r²SCAN gives a (001)-oriented slab of magnesia (about 8 Å thick, with Zn for the outermost Mg) a CBM depth below vacuum of 3.07 eV.